{"formula": "MnTl2F5", "sg": "P4/mmm", "xc": "r2SCAN+U", "me* (∥ ab) [m0]": 1.9, "c-axis electron effective mass [m0]": 3.8}